## GaN (gallium nitride), S at the N position adjacent to Mn at the Ga position, charge 0, spin 5/2, about Cs symmetry, nucleus: Ga with 4 N at 1.90 to 1.96 Å, 3.22 Å from the atom with the most spin, mean of 2 alike
HSE06 results
remark: the isotropic part lacks core polarization
⁶⁹Ga principal hyperfine coupling constant (smallest in magnitude): 10.7 MHz
⁶⁹Ga principal hyperfine coupling constant (second largest in magnitude): 11.4 MHz
gallium-69 hyperfine parameter along the principal axis of strongest coupling: 13.1 MHz

## amorphous Ga2O3, hydroxyl's O at interstitial H (charge +1)
r2SCAN ΔSCF results
remark: a learned potential made the glass; some sites include a lasting rearrangement of the glass
site-to-site variation (1σ) in the O 1s core-level shift across 31 sites: 0.34 eV

## amorphous InGaZnO₄ with 6.9 OH groups/nm², Ti atom (in Cl2HOTi; bonded to O and 2 Cl, and to 2 O of the surface) of the adsorbed product of the step O-TiCl3* + H2O → O-TiCl2(OH)* + HCl (earlier: TiCl4 binds at O-H and loses Cl as HCl), at a coverage of 0.86/nm²
PBEsol ΔSCF on r2SCAN+rVV10 geometries results
remark: its lab check passed, but had no case like this; one small patch, and a learned potential made the glass; the surface is metastable, as it has a lower form; its calibration, in a metal, may not carry over; the product may have lower forms; less sure, as electrons probably drifted into a level that the hole pulls down; less sure for a transition metal in a compound
Ti 2p3/2 binding energy (referenced to the vacuum level of the adsorbate-free surface, calibrated to one measured line): 462.27 eV

## the reactant complex of the gas-phase protolysis Sn(CH3O)2(CH3)2 + CH3OH → Sn(CH3O)3(CH3) + CH4, singlet
ωB97X-D3(BJ) results
interatomic distance R(Sn-C) for the bond cleaved during the reaction: 2.10 Å
Mayer bond order of the Sn–C bond broken in the reaction: 1.10
interatomic distance R(H-O) for the bond cleaved during the reaction: 0.98 Å
Mayer bond order of the H–O bond broken in the reaction: 0.91
Sn-O bond distance (bond that forms during the reaction): 2.75 Å
Mayer bond order of the Sn–O bond formed in the reaction: 0.17

## GaAs (gallium arsenide), vanadium at the Ga position, charge -1, spin 3/2, about C3v symmetry, nucleus: As with 4 Ga at 2.44 to 2.45 Å, 6.31 Å from the atom with the most spin, mean of 3 alike
HSE06 results
remark: the isotropic part lacks core polarization; in a test radical the isotropic part was over 25% off the all-electron value
⁷⁵As principal hyperfine coupling constant of smallest magnitude: 13.2 MHz
arsenic-75 hyperfine tensor eigenvalue with the middle absolute value: 13.3 MHz
arsenic-75 hyperfine tensor eigenvalue with the largest absolute value: 16.0 MHz

## tetragonal HfSiO₄ in I4₁/amd, No. 141, F at the O position adjacent to F at the O position, charge +1, spin 1/2, about C2 symmetry, nucleus: O with 1 Si at 1.63 Å and 2 Hf at 2.19 to 2.24 Å, 1.63 Å from the atom with the most spin, mean of 2 alike
PBEsol on HSE06 geometries results
remark: this charge is never the stable one
isotropic ¹⁷O HFCC: -39.4 MHz
axial component of the ¹⁷O hyperfine tensor, (A∥ − A_iso)/2: -6.59 MHz
integrated spin magnetization in the atom's Voronoi volume: 0.043 electrons

## reactant complex for gas-phase abstraction from ZrCl₄ by GeH₃ to give ZrCl₃ and GeH₃Cl, total electron spin 1/2
PBE0-D3(BJ)//ωB97X-D3(BJ) results
remark: not checked against measurements
enthalpy minus the summed enthalpies of the isolated reactants, all at 298 K: -24.2 kJ mol⁻¹

## CH(ads) on (Al,Co)-terminated CoAl(110) with preadsorbed Al (14.3 nm⁻²), supercell area of 0.91 nm²
r2SCAN+rVV10//rev-vdW-DF2 results
remark: the same calculation in rev-vdW-DF2 missed its lab check on clean surfaces; the surface itself rearranges; the slab's lower magnetic state isn't used
ΔEf [CH₄(g)/H₂(g) reference]: 0.92 eV
ΔE_ads relative to the clean surface (positive = weaker adsorption): 0.02 eV

## paired Nb_Mo and O_Se substitutionals at adjacent sites in free-standing monolayer 2H-MoSe₂
HSE06 results
remark: the carrier is lower when delocalised; such values missed their lab check
(+1/0) thermodynamic transition level above the valence band edge: -0.29 eV
(+1/0) thermodynamic transition level below the conduction band edge: 2.27 eV
CTL (+1/0) w.r.t. vacuum: -6.01 eV

## the gas-phase ligand exchange Co(acac)2 + SiH2Cl2 → Co(acac)Cl + SiH2ClOC(CH3)(CHC(CH3)(O)), acac: acetylacetonate
ωB97X-D3(BJ) results
entropy of reaction at 298 K and 1 bar: 25.0 J/(mol K)
reaction zero-point energy change ΔE_ZPE: 2.4 kJ mol⁻¹

## cubic Pt in Fm3̄m, No. 225, Nb substituting for Pt at the unstable stacking fault for 1/6[112̄] slip on (111)
RPBE on r2SCAN geometries results
remark: not checked against measurements
segregation energy at the site closest to the fault plane (negative = bound): -0.055 eV
ΔE_seg (most favorable site near the fault, negative = segregation favored): -0.079 eV

## bare anatase TiO2(101), C atom (bonded to O and 2 C) of intact adsorbed acetone, coverage 0.86 per nm²
r2SCAN on r2SCAN+rVV10 geometries results
remark: less sure, as electrons probably drifted into a level that the hole pulls down
Bader charge of C with the core hole (hole charge included): -0.03 e
adsorbate Bader electron gain in the core-hole state (overstates charge transfer): 0.31

## wurtzite CdS (P63mc) with In on 2.78% of the Cd sites (5.5×10²⁰ cm⁻³), periodic array of neutral dopants, at the undoped r2SCAN+rVV10 lattice, no spin-orbit coupling
HSE06 on r2SCAN geometries results
remark: not checked against measurements
free-electron density normalized to the dopant density (n/N_dop): 1
computed EC − EV of the undoped host: 2.215 eV

## wurtzite AlN(0001) thin-film capacitor with its top and bottom Pt(111) electrodes shorted together, 8 cation planes thick, fcc Pt strained to fit the film, abrupt single-domain model, with 1/3 N removed and 1/3 O added for each outermost cation at its top interface, polarized away from the top interface
TASK on r2SCAN+rVV10 geometries results
remark: not checked against measurements; an electrode reconstructed
through-thickness electric field in the film (positive along P, negative against it): 0.8 MV/cm

## m-HfO₂(1̄11), clean surface, ligand transfer O* + MoF6 → O-MoF5* + F*, which hands F to a top Hf atom (originally bonded to 6 O), 1.31 nm² supercell
r2SCAN+rVV10 results
remark: not checked against measurements; a halogen has also taken the site of a surface O
E_rxn at the lowest-energy site found, separated reactants → product: -3.80 eV

## 4H-SiC (112̄0), clean, surface Si atom (bonded to 3 C, and to S of the adsorbate; 0.1 Å above the adsorbate-free surface's top heavy atom) beside reacted H2S (split into SH (on Si) and H (on C)), at a coverage of 0.93/nm²
r2SCAN on r2SCAN+rVV10 geometries results
remark: other products may be lower
ground-state partial charge on Si from Bader analysis: 2.75 e
Bader charge of Si with the core hole (hole charge included): 1.69 e

## H-terminated Si(100)-(2×1) (one H per dimer atom), band of the bend of SiH bonded to three Si (6 modes per cell) at the reacting site after the step Si-H* + Mo(NtBu)2(NMe2)2 → Si-Mo(NtBu)2(NMe2)* + HNMe2, 1.2 nm² surface cell
PBEsol results
remark: not checked against measurements; the product may have lower forms
surface-normal component of the infrared intensity per cell: 0.8 km/mol

## α-cristobalite SiO2(101) with 4.9 single silanols per nm², reaction Mg-O-H* + GaMe3 → Mg-O-GaMe2* + CH4 (next cycle's ligand exchange; following O-H* + MgCp2 → O-Mg(C5H5)* + CpH and then O-Mg(C5H5)* + H2O → O-Mg(OH)* + CpH; the grafted Mg is bonded to two O and one OH of the surface), 1.63 nm² cell
r2SCAN+rVV10 results
remark: the starting surface has a lower form
highest occupied level of the slab relative to the vacuum level after the reaction and removal of any gaseous product: -6.34 eV
energy of the slab's lowest unoccupied state relative to the vacuum level after reaction and removal of any gas-phase product: -1.58 eV
change in slab dipole per cell along the outward normal from before to after the step, once any volatile product has left: 0.03 e Å

## O vacancy with added N near the interface of amorphous Al₂O₃ on β-Ga₂O₃(2̄01), 0.7 angstroms inside the Al₂O₃ (amorphous) from interface 2
HSE06 results
remark: one site in one model; a metastable level; this method missed its lab check
(+2/+1) charge transition level above the VBM of β-Ga₂O₃: 1.61 eV

## amorphous Si₃N₄ with 4.3 × 10¹⁴ F/cm² and 4.3 × 10¹⁴ NH/cm², etch step (*N)2(*NH)SiF + HCl(g) → (*N)(*NH)SiClF + *NH (HCl breaking the Si-N back bond (to *N)), Si site with initial bond lengths Si-F 1.59 Å and Si-N 1.69, 1.80, 1.84 Å, breaking the 1.80 Å bond, 1.16 nm² cell
RPBE//r2SCAN+rVV10 results
remark: not checked against measurements; a ligand bridges two atoms, which the equation doesn't show; its edge-sharing tetrahedra may be unusually reactive; one patch of a glass that a learned potential made; one site of one small amorphous model; the surface is metastable, as it has a lower form
reaction energy from separated reactants to product: 0.83 eV

## AlH3(N(CH3)3) adsorbed on Al-terminated γ-TiAl(110) precovered with 17.5 Al per nm², supercell area of 1.37 nm²
rev-vdW-DF2 results
remark: this method missed its lab check on clean surfaces
adsorbate binding energy (negative = attractive): -1.32 eV
ΔE_ads relative to the clean surface (positive = weaker adsorption): 0.58 eV

## CH₃OH adsorbate on Al/Cu-terminated θ-phase CuAl₂(101)
detailed balance with unit sticking on rev-vdW-DF2 results
remark: this method missed its lab check on binding energies
log10 of the rate constant for desorption in s⁻¹ at 200 °C: 8.8
log10 of the rate constant for desorption in s⁻¹ at 300 °C: 10.0
log10 of the rate constant for desorption in s⁻¹ at 400 °C: 10.9

## gallium zinc oxide (amorphous, 1 Ga per 1 Zn), O atom (bonded to 2 Ga and 1 Zn; to 3 Ga and 1 Zn without the defect; 1.86 Å from the defect) at an O vacancy (charge +2; the missing O was bonded to 2 Ga and 1 Zn; nearest metals Ga at 1.6 Å, Ga at 2.0 Å, Zn at 2.0 Å, Zn at 3.0 Å and Zn at 3.4 Å)
HSE06 on r2SCAN geometries results
remark: such values missed their lab check; a learned potential made the glass; includes a lasting rearrangement of the glass
C_Q (e²qQ/h) of ¹⁷O: 5.49 MHz

## indium gallium oxide (amorphous, 2 In per 1 Ga), Ga atom (bonded to 4 O; to 5 O without the defect; 2.71 Å from the defect) at an O vacancy (charge 0; the missing O was bonded to 1 In and 2 Ga; nearest metals In at 1.8 Å, Ga at 1.8 Å, Ga at 2.7 Å, Ga at 3.0 Å and In at 3.6 Å)
HSE06 on r2SCAN geometries results
remark: such values missed their lab check; a learned potential made the glass; the structure isn't a minimum in HSE06; it may ionize in a larger cell
⁷¹Ga C_Q: -32.0 MHz